First-principles data

* TaCl5 adsorbed on hydroxylated wurtzite ZnO(10-10), with 3.0 terminal OH, 3.0 bridging OH and 3.0 H2O per nm², coverage 0.75 per nm², intact: rev-vdW-DF2//r²SCAN+rVV10 (remark: not checked against measurements; a bond of the surface opens) energy of adsorption, negative when adsorption is favorable -2.09 eV
* XeF$_{2}$/MgO(100) adsorption system with a bare substrate, molecular adsorption, coverage 0.71 nm⁻²: ωB97M-V//r²SCAN+rVV10 (remark: not checked against measurements; at best metastable, as a reacted form is lower in r2SCAN+rVV10) energy of adsorption, negative when adsorption is favorable -0.52 eV
* Ru(tmm)(CO)3 adsorbed on Al-terminated RuAl(100) precovered with 16.1 H per nm², 1.61 nm² cell, tmm: trimethylenemethane: RPBE//rev-vdW-DF2 (remark: the same calculation in rev-vdW-DF2 missed its lab check on clean surfaces) E$_{ad}$ (negative = bound) -0.34 eV, adsorption energy penalty vs. the clean surface (positive = weaker binding) -0.08 eV
* Hf(NEtMe)4 adsorbed on bare rutile SnO2(110), coverage 0.58 per nm², intact: ωB97M-V//r²SCAN+rVV10 (remark: not checked against measurements; partly dissociated, with a bond stretched by over 18%; depends on the slab's thickness; at best metastable, as a reacted form is lower in r2SCAN+rVV10) energy of adsorption, negative when adsorption is favorable -3.96 eV
* EtSH adsorbed on hydroxylated monoclinic ZrO2(001), with 7.5 bridging OH per nm², molecular adsorption, coverage 0.93 nm⁻²: rev-vdW-DF2//r²SCAN+rVV10 (remark: not checked against measurements) energy of adsorption, negative when adsorption is favorable -0.76 eV
* acetylacetone (enol) adsorbed on bare Si(111), with adatoms and rest atoms (2×2), coverage 0.65 per nm², intact: RPBE-D3//r²SCAN+rVV10 (remark: the same calculation in r2SCAN+rVV10 missed its lab check; at best metastable, as a reacted form is lower in r2SCAN+rVV10) energy of adsorption, negative when adsorption is favorable -1.43 eV
* ZnEt2 adsorbed on InP(100)-(2×2), ending in P dimers with one H each, molecular adsorption, coverage 0.72 nm⁻²: ωB97M-V//r²SCAN+rVV10 (remark: not checked against measurements) energy of adsorption, negative when adsorption is favorable -0.87 eV
* Cl$_{2}$/In$_{0.5}$Ga$_{0.5}$As(110) adsorption system with a bare substrate, molecular adsorption, coverage 0.69 nm⁻²: rev-vdW-DF2//r²SCAN+rVV10 (remark: the same calculation in r2SCAN+rVV10 missed its lab check; the alloy is an ordered stand-in; at best metastable, as a reacted form is lower in r2SCAN+rVV10) energy of adsorption, negative when adsorption is favorable -0.78 eV
* CpH* on Al-terminated NiAl(100): r²SCAN+rVV10//rev-vdW-DF2 (remark: the same calculation in rev-vdW-DF2 missed its lab check) E$_{ad}$ (negative = bound) -2.81 eV, energy of formation from CH$_{4}$(g) and H$_{2}$(g) 3.95 eV
* CH$_{3}$CH$_{2}$OH on Mo(110) with preadsorbed ethylbenzene (1.7 molecules/nm²), 1.75 nm² cell, PhEt: ethylbenzene: r²SCAN+rVV10//rev-vdW-DF2 (remark: the same calculation in rev-vdW-DF2 missed its lab check on clean surfaces; the search may have missed a lower arrangement of the layer) E$_{ad}$ (negative = bound) -0.81 eV
* CH3 adsorbed on Al-terminated γ-TiAl(110) precovered with 4.4 Al(CH3) per nm², 1.37 nm² cell: rev-vdW-DF2 (remark: this method missed its lab check on clean surfaces) E$_{ad}$ (negative = bound) -2.02 eV, adsorption energy penalty vs. the clean surface (positive = weaker binding) -0.15 eV
* SiF$_{4}$ on an otherwise clean Ti(0001) surface, molecular adsorption, coverage 0.84 nm⁻²: r²SCAN+rVV10 (remark: this method missed its lab check; the slab's magnetism is unchecked; the slab's magnetism is probably much exaggerated; at best metastable, as a reacted form is lower in r2SCAN+rVV10) energy of adsorption, negative when adsorption is favorable -1.21 eV
* Al(CH$_{3}$)$_{3}$ on the Ru(0001) surface at a hexafluoroacetylacetonate precoverage of 1.3 nm⁻², 1.59 nm² cell, hfac: hexafluoroacetylacetonate: rev-vdW-DF2 (remark: this method missed its lab check on clean surfaces; an adsorbed state may be short-lived) E$_{ad}$ (negative = bound) -1.98 eV
* SiH$_{3}$N(CH$_{3}$)$_{2}$ adsorbed on the O-precovered (12.9 nm⁻²), Si-terminated (112) surface of tetragonal WSi$_{2}$, supercell area of 1.24 nm²: optB88-vdW//rev-vdW-DF2 (remark: the same calculation in rev-vdW-DF2 missed its lab check on clean surfaces; the surface itself rearranges; may include a further rebuilding of the surface) E$_{ad}$ (negative = bound) -1.63 eV, adsorption energy penalty vs. the clean surface (positive = weaker binding) -0.30 eV
* WF6 adsorbed on GaN(10-10), with one OH on each top Ga and one H on each top N, coverage 1.01 per nm², intact: rev-vdW-DF2//r²SCAN+rVV10 (remark: not checked against measurements; at best metastable, as a reacted form is lower in r2SCAN+rVV10; a bond of the surface opens) energy of adsorption, negative when adsorption is favorable -1.07 eV
* SiH3(NMe2) adsorbed on β-Si3N4(0001) with 6.0 Cl and 6.0 NH per nm², molecular adsorption, coverage 0.67 nm⁻²: rev-vdW-DF2//r²SCAN+rVV10 (remark: not checked against measurements) energy of adsorption, negative when adsorption is favorable -0.30 eV
* Al(CH3CH(CH2)CH3)2(dmap) adsorbed on Al/Cu-terminated η2-CuAl(001) (axes b < c < a), dmap: 1-dimethylamino-2-propoxide: rev-vdW-DF2 (remark: this method missed its lab check) E$_{ad}$ (negative = bound) -2.29 eV, formation energy w.r.t. Al(s) + CH$_{4}$(g) + H$_{2}$O(g) + NH$_{3}$(g) + H$_{2}$(g) 5.79 eV
* SiCl$_{3}$I surface species on tetragonal MoSi$_{2}$(110) with Mo and Si in the outermost layer: optB88-vdW//rev-vdW-DF2 (remark: the same calculation in rev-vdW-DF2 missed its lab check) E$_{ad}$ (negative = bound) -2.32 eV, E$_{f}$ (vs. HCl(g), SiH$_{4}$(g), HI(g), H$_{2}$(g)) -5.41 eV
* SiMe3(NMe2) adsorbed on α-cristobalite SiO2(101) with 4.9 OCH3 per nm², molecular adsorption, coverage 0.61 nm⁻²: HSE06-D3//r²SCAN+rVV10 (remark: not checked against measurements; at best metastable, as a reacted form is lower in r2SCAN+rVV10) energy of adsorption, negative when adsorption is favorable -0.49 eV
* Ir(EtCp)(chd) adsorbed on Ir(111) precovered with 5.6 CO per nm², 1.61 nm² cell, chd: 1,3-cyclohexadiene: optB88-vdW//rev-vdW-DF2 (remark: the same calculation in rev-vdW-DF2 missed its lab check on clean surfaces) E$_{ad}$ (negative = bound) -1.42 eV, adsorption energy penalty vs. the clean surface (positive = weaker binding) -0.03 eV
* RuCp2 adsorbed on GaAs(110), with one OH on each top Ga and one H on each top As, molecular adsorption, coverage 0.74 nm⁻²: RPBE-D3//r²SCAN+rVV10 (remark: not checked against measurements; the surface is metastable, as it has a lower form) energy of adsorption, negative when adsorption is favorable -0.64 eV
* C$_{2}$H$_{4}$ on the Al/Rh-terminated (110) surface of RhAl at an initial AlCl coverage of 5.9 nm⁻², supercell area of 1.01 nm²: rev-vdW-DF2 (remark: this method missed its lab check on clean surfaces) E$_{ad}$ (negative = bound) -0.59 eV, adsorption energy penalty vs. the clean surface (positive = weaker binding) 0.51 eV
* atomic Cl adsorbed on Al/Ir-terminated IrAl(110) precovered with 6.8 Al(CH$_{3}$) per nm², supercell area of 1.02 nm²: rev-vdW-DF2 (remark: this method missed its lab check on clean surfaces; the layer rearranges into a higher form than its reference, and a lower one may exist; an adsorbed state may be short-lived) E$_{ad}$ (negative = bound) -1.86 eV, adsorption energy penalty vs. the clean surface (positive = weaker binding) 1.44 eV
* CH$_{4}$/CH$_{3}$-covered δ-Ni$_{2}$Si(100) (b < a < c, Ni-terminated, 7.6 CH$_{3}$/nm²), supercell area of 1.05 nm²: r²SCAN+rVV10//rev-vdW-DF2 (remark: the same calculation in rev-vdW-DF2 missed its lab check on clean surfaces; the search may have missed a lower arrangement of the layer) E$_{ad}$ (negative = bound) -0.14 eV, adsorption energy penalty vs. the clean surface (positive = weaker binding) 0.23 eV